r²SCAN+rVV10 gives PuNpRb2Se4 (space group #10) a Np magnetic moment of 3.73 μ_B and a Pu magnetic moment of 4.87 μ_B. r²SCAN+U predicts that Ca2NiNb2O8 (space group C2/c) has a Ni magnetic moment of 1.72 μ_B. DFT-r2SCAN gives ScCuTlF6 (space group #5) a Cu magnetic moment of 0.77 μ_B. DFT-r2SCAN gives Ti4Ni15Cu (space group P4/mmm) a Cu magnetic moment of 0.06 μ_B.